{"compound": "(100) BiMgBaF surface", "space_group": "P4/nmm", "system": "9.3 Å thick film", "method": "HSE", "average nearest-neighbour interatomic distance [Å]": 2.704, "z_max − z_min of the slab's atomic positions [Å]": 7.198, "shortest interatomic distance [Å]": 2.485}
{"compound": "PtTe", "space_group": "P63/mmc", "system": "(10-10) surface, 14.6 Å film", "method": "r²SCAN", "average nearest-neighbour interatomic distance [Å]": 2.783, "z_max − z_min of the slab's atomic positions [Å]": 13.27, "shortest interatomic distance [Å]": 2.764}
{"compound": "BiSbTe₃", "space_group": "P2₁/m", "system": "two-dimensional structure, 1-layer", "method": "r2SCAN+D3(BJ)", "average nearest-neighbour interatomic distance [Å]": 3.014, "z_max − z_min of the atomic positions [Å]": 7.480, "length of lattice vector a [Å]": 4.313, "unit-cell edge length b [Å]": 7.490}
{"compound": "(11-20) LiNbO3-type ReLiO₃ surface", "system": "10.1 Å thick film", "method": "r²SCAN", "average nearest-neighbour interatomic distance [Å]": 1.880, "z_max − z_min of the slab's atomic positions [Å]": 9.890, "shortest interatomic distance [Å]": 1.728}
{"compound": "(010) BiRuAs surface", "space_group": "P2₁/c", "system": "9.7 Å thick film", "method": "r²SCAN", "average nearest-neighbour interatomic distance [Å]": 2.472, "z_max − z_min of the slab's atomic positions [Å]": 8.509, "shortest interatomic distance [Å]": 2.340}
{"compound": "(100) 3C-IrSrO₃ surface", "system": "11.2 Å thick film", "method": "r²SCAN", "average nearest-neighbour interatomic distance [Å]": 2.038, "z_max − z_min of the slab's atomic positions [Å]": 10.74, "shortest interatomic distance [Å]": 1.817}
{"compound": "SnGe3", "space_group": "R-3", "system": "(11-20) surface, 10.3 Å film", "method": "r²SCAN", "average nearest-neighbour interatomic distance [Å]": 2.543, "z_max − z_min of the slab's atomic positions [Å]": 9.607, "shortest interatomic distance [Å]": 2.465}
{"compound": "(010) ordered YSc₀.₅Al₀.₅N₂ surface", "space_group": "C2/m", "system": "4.9 Å thick film", "method": "GGA-PBEsol", "average nearest-neighbour interatomic distance [Å]": 2.080, "z_max − z_min of the slab's atomic positions [Å]": 3.393, "shortest interatomic distance [Å]": 1.838}